Computed values

[DFT (r2SCAN)] Gd2CuBi2 (No. 186): G = 32 GPa, E = 82 GPa
[r2SCAN+rVV10] CsOsCl6 (No. 148): D_calc = 4.08 g/cm³, decomposition energy (negative if stable) = 8 meV per atom, atomisation energy per atom = 3.34 eV/atom
[DFT (r2SCAN)] YAgPb (No. 189): D_calc = 9.09 g/cm³, decomposition energy (negative if stable) = 20 meV per atom, atomisation energy per atom = 3.77 eV/atom, density of states at the Fermi level = 0.13 per eV per atom
[r2SCAN+rVV10] B2SeS (No. 166): net magnetic moment μ = 0.0 μB/atom